Calculated properties

A freestanding 1.07-nm-thick (100)-oriented thin film of cubic Al2Sc in Fd-3m (11 atomic layers, Al-terminated on both faces, 300 K, current along the more conductive in-plane <110> axis) was studied in RPBE on rescaled r2SCAN geometries (remark: not checked against measurements), where its ballistic conductance per width equals 5.09 G₀/nm, its ballistic conductance per cross-sectional area equals 0.364 ×10¹⁵ S/m², its ratio to the bulk's ballistic conductance per area equals 0.683 and its ratio to the bulk's conductivity (at the same constant relaxation time) equals 0.419. aqueous [PdBr(H2O)3]⁺ (square planar, singlet) was studied in ωB97M-V/SMD//B3LYP-D4 with no outer waters, where its Wiberg bond order from Pd to Br equals 0.62, its lowest Wiberg bond order from Pd to water equals 0.23 and its highest Wiberg bond order from Pd to water equals 0.32. The reaction Cl* + H* → HCl(g) (recombinative desorption) at two bonded surface atoms (C-Cl and C-H) on diamond (110) face with all other surface sites capped by H atoms (1.07 nm² slab cell) was studied in ωB97M-V//r2SCAN+rVV10 (remark: r2SCAN+rVV10 missed its lab check on barriers; a higher saddle may lie on the way; the saddle may be that of another motion), where its activation barrier equals 2.58 eV, its reverse barrier (from the adsorbed products) equals 0.07 eV and its overall barrier (largest rise from any state to a later one, desorption included) equals 2.71 eV. Within DD-PBE0 on HSE06 geometries, the Zn-H pair (Zn_Al–H_i) in AlN (charge +1, spin 1/2, about Cs symmetry, nucleus: Zn with 1 H at 1.85 Å, 3 N at 1.89 to 2.04 Å and 2 Al at 2.62 to 2.63 Å, part of the defect, 2.04 Å from the atom with the most spin) is found to have a quadrupole coupling eQVzz/h of ⁶⁷Zn of -48.5 MHz and a net spin on the atom (in its Voronoi cell) of 0.055 electrons. Within HSE06 on r2SCAN geometries, an O atom (bonded to 4 In; 3.74 Å from the defect) at interstitial H (charge +1; as a hydroxyl; nearest metals In at 2.5 Å, Zn at 2.6 Å, In at 2.6 Å, Zn at 2.7 Å and Zn at 2.8 Å) in a-In–Ga–Zn–O with cation ratio In:Ga:Zn = 2:1:3 (remark: such values missed their lab check; a learned potential made the glass) is found to have a quadrupole coupling C_Q of ¹⁷O of -1.44 MHz. Ti on Zn's site in MgZnSe2 in P-4m2 (an ordered alloy) was studied in r2SCAN+rVV10 with HSE06 band edges (remark: such peaks were too low in GaN; this method missed its lab check on levels), where its emission peak if radiative (hole capture at charge 0) equals 1.45 eV. Si on As's site next to a vacancy of B in cubic BAs in F-43m (charge -2, atom: As with 3 B at 2.06 to 2.10 Å, 2.0 Å from the defect) was studied in HSE06 ΔSCF on r2SCAN geometries (remark: such values missed their lab check; one k-point can split like atoms by about 0.3 eV), where its core-level As 3d binding-energy shift (relative to the perfect crystal) equals -2.05 eV. Within scalar-relativistic r2SCAN, an isolated neutral Lu–Re atom pair (most stable electronic state found within the spin-unrestricted approach) is found to have a net number of unpaired spins (0.4 Å apart) of 2, a net number of unpaired spins (0.45 Å apart) of 2, a net number of unpaired spins (0.6 Å apart) of 0.00, a net number of unpaired spins (0.7 Å apart) of 0.00, a net number of unpaired spins (0.8 Å apart) of 0.00 and a net number of unpaired spins (0.9 Å apart) of 0.00. Within r2SCAN+rVV10, the band of the antisymmetric C-H stretch of CH3 bonded to N (the higher in wavenumber of 2 such; 6 modes per cell) at the reacting site after the step La-O-H* + Hf(NMe2)4 → La-O-Hf(NMe2)3* + HNMe2 (earlier: LaCp3 binds at O-H and loses Cp as CpH, then H2O replaces the grafted group's Cp with OH, releasing CpH (twice)) on (101)-oriented alpha-cristobalite SiO2 with 4.9 Q3 Si-OH surface sites per nm² (lateral cell size 1.6 nm²) (remark: other bonds also changed, which the equation doesn't show; the product may have lower forms) is found to have a mean length of the stretching bonds of 1.096 Å and a Cartesian force constant between the bond's two atoms (along the bond) of 28.9 eV/Å². Within HISS, a near-interface H interstitial at coherently strained In0.5Ga0.5As on InP(001) (1.1 Å into the InP from interface 1, bonded to 1 P at charge +1, bonded to 2 In at charge -1, Fermi level at the VBM of In0.5Ga0.5As, against H2 molecules) (remark: one site in one model; not checked against measurements) is found to have a formation energy (charge 0) of 1.72 eV and a formation energy (charge -1) of 2.40 eV. Within r2SCAN, the N-vacancy pair (N_O–Vac_O) in alpha-Al2O3 (N↑ − N↓ equivalent to 1 μB at q = +2 and 0 μB at q = +1, higher-lying local minimum at q = +1) (remark: such values missed their lab check) is found to have a relaxation energy (charge +2, from the geometry of charge +1) of 1.39 eV, a Huang Rhys factor (charge +2, from the geometry of charge +1) of 21, an effective phonon energy (charge +2, along the +2/+1 configuration coordinate) of 58 meV, a relaxation energy (charge +1, from the geometry of charge +2) of 1.51 eV, a Huang Rhys factor (charge +1, from the geometry of charge +2) of 21 and an effective phonon energy (charge +1, along the +2/+1 configuration coordinate) of 64 meV. Within r2SCAN ΔSCF, the metal atom (of those within 4 Å) whose 1s level changes most at interstitial H (charge +1) in a-In–Ga–Zn–O with cation ratio In:Ga:Zn = 4:1:1 (remark: not checked against measurements; a learned potential made the glass; without the cell's charged background, about 0.2 eV higher per unit of positive charge; some sites aren't minima in HSE06; some sites include a lasting rearrangement of the glass) is found to have a core-level In 3d binding-energy shift (relative to its element's mean in the defect-free film, mean over the 10 sites where it's bonded to 5 O) of 0.28 eV and a core-level In 3d binding-energy shift (relative to its element's mean in the defect-free film, mean over the 12 sites where it's bonded to 6 O) of 0.17 eV. Within r2SCAN+rVV10, BCl3 adsorbed on the clean GaP(110) surface (associative (non-dissociative) adsorption at 0.80 nm⁻²) (remark: this method missed its lab check) is found to have an adsorption energy (negative if bound) of -1.42 eV. Within PBEsol, Sb substitution for Si at the Si-terminated CoSi2(111) ∥ bcc Ta(110) CSL interface (1.22 nm² of interface per solute atom, supercell with 5:8 surface cells, rotation angle 24.7°, in-plane strains in Ta of 0.5% and -1.5%) (remark: the same calculation in r2SCAN missed its lab check; an idealized interface, with no sites tried inside the Ta; the conductor would break within itself first) is found to have a Rice-Wang change in the work of separation per solute atom (negative if embrittling) (solute on the Ta fracture surface) of -1.73 eV. Within HSE06, an Ag dopant on a Ti site in rhombohedral BaTiO3 in R3m is found to have a distance from the Ag atom to its nearest neighbour, O (charge +1) of 1.99 Å, a displacement of the Ag atom from the lattice site (charge +1) of 0.19 Å, a distance from the Ag atom to its nearest neighbour, O (charge -1) of 2.12 Å, a displacement of the Ag atom from the lattice site (charge -1) of 0.15 Å, a distance from the Ag atom to its nearest neighbour, O (charge -2) of 2.14 Å and a displacement of the Ag atom from the lattice site (charge -2) of 0.13 Å. Within PBEsol on HSE06 geometries, a Ni dopant on a Mg site in MgO (charge -1, spin 1/2, about D2h symmetry) (remark: not a gapped ground state in this method) is found to have a net spin on all the Mg atoms of -0.02 electrons, a net spin on all the Ni atoms of 0.92 electrons and a net spin on all the O atoms of 0.10 electrons. Within PBEsol with a finer k-mesh on r2SCAN+rVV10 geometries, a wurtzite-type AlN(0001) layer contacted on both sides by grounded HfN(110) electrodes (tFE = 8 cation layers, HfN (rock salt) strained to the FE, abrupt interfaces, single domain) (remark: the same calculation in HSE06 missed its lab check) is found to have an electron barrier (interface that the polarization points away from) of 2.45 eV, an electron barrier (interface that the polarization points toward) of 1.39 eV, a hole barrier (interface that the polarization points away from) of 1.74 eV and a hole barrier (interface that the polarization points toward) of 2.80 eV. one W_N substitutional defect at 2.1 Å depth under the TiN(100) surface (W shifts off the site during geometry optimization) was studied in RPBE on rescaled rev-vdW-DF2 geometries (remark: the same calculation in rev-vdW-DF2 missed its lab check on pure metals; run without spin, though it may be magnetic; metastable, as a structure with a displaced host atom lies over 1 eV lower), where its substitution energy (W taken from solid W, N returned to gaseous NH3 minus 3/2 H2) equals 10.46 eV and its segregation energy (from the like site 4.3 Å deep, negative if this site is favored) equals 0.39 eV. the aqueous cleavage of the Si-Si bond of Si(NH2)3-SiH3 (a cluster model of silicon-rich nitride) by HF2⁻ (3 further explicit waters, etchant at 1 mol/L, associative path) was studied in ωB97M-V/SMD//B3LYP-D4 (remark: this method missed its lab check), where its electronic energy of the third intermediate relative to the separated reactants (with the bond broken and a new group on the center) equals -116.2 kJ/mol, its electronic energy of the fourth transition state relative to the separated reactants (H transfer) equals -73.1 kJ/mol and its electronic energy of the product complex relative to the separated reactants equals -207.5 kJ/mol. B bound to the N vacancy in cubic ZrN in Fm-3m (B uptake from B2H6 with H2 evolution, at a site bordered by 6 Zr, counting the cost of creating the vacancy by moving one N to its elemental phase) was studied in PBEsol on rescaled r2SCAN geometries (remark: not checked against measurements), where its solution energy (without zero-point energy) equals 2.65 eV and its solution energy (with zero-point energy from r2SCAN) equals 2.34 eV. Within DD-RSH-CAM, a Na dopant on a Nb site in ζ-Nb2O5 (remark: this charge state isn't settled) is found to have a distance from the Na atom to its nearest neighbour, O (charge -1) of 2.13 Å, a displacement of the Na atom from the lattice site (charge -1) of 0.34 Å, a distance from the Na atom to its nearest neighbour, O (charge -4) of 2.14 Å and a displacement of the Na atom from the lattice site (charge -4) of 0.12 Å. Within r2SCAN+rVV10, wurtzite AlN in which Mg replaces 12.5% of the cations and 4.17% of the N sites are left vacant for charge compensation (zero stress, one Al42Mg6N46 SQS supercell, coherent switching path through the planar layered-hexagonal structure) (remark: this method missed its lab check; real films switch at far lower fields) is found to have an intrinsic coercive field from the path's steepest slope (forward) of 22.8 MV/cm and an intrinsic coercive field from the path's steepest slope (backward) of 22.7 MV/cm. The ligand transfer O* + CCl4 → O-CCl3* + Cl*, which hands Cl to a top Ni atom (originally bonded to 5 O) on bare NiO(100) surface (lateral cell area of 1.38 nm²) was studied in transition-state theory on rev-vdW-DF2//r2SCAN+rVV10 (remark: not checked against measurements; a spin crossing wasn't calculated; its electronic state is in doubt; other bonds change too), where its log10 of the rate of crossing the barrier in s⁻¹ (from the gas at 1 Torr, per free site, 150 °C) equals 3.6, its log10 of the rate of crossing the barrier in s⁻¹ (from the gas at 1 Torr, per free site, 250 °C) equals 3.5, its log10 of the rate of crossing the barrier in s⁻¹ (from the gas at 1 Torr, per free site, 350 °C) equals 3.4, its log10 of the rate constant of crossing the barrier in s⁻¹ (from an intermediate, 150 °C) equals -4.3, its log10 of the rate constant of crossing the barrier in s⁻¹ (from an intermediate, 250 °C) equals -0.9 and its log10 of the rate constant of crossing the barrier in s⁻¹ (from an intermediate, 350 °C) equals 1.4. Within optB86b-vdW on r2SCAN geometries, vacancy-mediated migration of In in cubic Mo3Si in Pm-3n (on the Mo sublattice, in a pair with one Mo vacancy) (remark: not checked against measurements) is found to have a solute-vacancy binding energy (positive if they attract) of 1.66 eV. RhCl(CO) adsorbed on the Cl-precovered (4.0 nm⁻²), Al/Rh-terminated RhAl(110) surface (simulation cell of 1.01 nm² in the surface plane) was studied in rev-vdW-DF2 (remark: the layer rearranges into a higher form than its reference, and a lower one may exist), where its net Bader charge on the adsorbate equals -1.27 e, its work function change on adsorption equals 0.63 eV and its highest harmonic wavenumber of the adsorbate equals 1836 cm-1. Within ωB97M-V/SMD//B3LYP-D4, OH⁻ attack on an In(OH)2(H2O)-PH2 cluster representing InP with In–P bond rupture in aqueous medium (2 more waters included explicitly, 1 mol dm⁻³ etchant, proceeds by hydrolysis) (remark: this method missed its lab check; includes the metal's uptake of water; the metal may hold too few waters) is found to have an electronic energy of the reactant complex relative to the separated reactants of -114.4 kJ/mol, an electronic energy of the first transition state relative to the separated reactants (In-P breaks) of -5.4 kJ/mol, an electronic energy of the intermediate relative to the separated reactants (with the bond broken and no new group other than water on the metal) of -12.6 kJ/mol, an electronic energy of the second transition state relative to the separated reactants (H transfer) of 0.5 kJ/mol and an electronic energy of the product complex relative to the separated reactants of -64.3 kJ/mol. Co interstitial in a-Al3O3N (charge state q = 0, arithmetic mean over cells) was studied in r2SCAN (remark: a learned potential made the glass; charge or spin leaves the guest in some cells; an electronic state is unsure), where its Bader charge of Co (at the transition state of migration) equals 0.29 e, its net spin moment (at the transition state of migration) equals 2 μB, its distance from Co to its nearest atom (at the transition state of migration) equals 1.96 Å and its strain energy of the glass (at the transition state of migration) equals 1.88 eV. The Ga-Ni pair (Ga_Si–Ni_i) in Si (charge 0, spin 1/2, about Cs symmetry, nucleus: Ni with 5 Si at 2.31 to 2.36 Å and 1 Ga at 2.37 Å, part of the defect and with the most spin) was studied in PBEsol on HSE06 geometries (remark: transition-metal guests' couplings missed their lab check; the orbital term is left out, and may be large), where its axial ⁶¹Ni hyperfine coupling b (A∥ = a + 2b) equals 14.7 MHz. Within r2SCAN+rVV10 on r2SCAN geometries, Co interstitial in a-Y2Si2O7 (lowest-energy site per supercell, averaged over supercells) (remark: not checked against measurements; a learned potential made the glass) is found to have a transition level above valence band (+3/+2) of 0.42 eV, a transition level above valence band (+2/+1) of 2.72 eV and a transition level above valence band (+1/-1) of 3.50 eV. the protonolysis reaction Rh(NH2)2F4(g) + NH3(g) → Rh(NH2)3F3(g) + HF(g) was studied in PBE0-D3(BJ)//ωB97X-D3(BJ) (remark: the same calculation in ωB97M-V missed its lab check on transition metals' reaction enthalpies; spin-contaminated), where its reaction enthalpy at 298 K equals -27.0 kJ/mol. Within ωB97M-V on a saddle from the learned potential OrbMol-v2, the gas-phase oxidative addition TaHCp2 + Si2H6 → TaH(SiH3)2Cp2 (remark: not checked against measurements; DFT didn't confirm this saddle; strong spin-orbit coupling is left out) is found to have a transition-state electronic energy relative to the separated reactants (triplet path) of 104.0 kJ/mol. Vacancy-mediated migration of Ca in orthorhombic TiSi2 in Fddd (occupying the Si lattice site, associated with a missing Si atom, lattice constants in the order c > b > a) was studied in PBEsol on r2SCAN geometries (remark: the same calculation in r2SCAN missed its lab check), where its activation energy of diffusion at a fixed vacancy concentration equals 0.39 eV.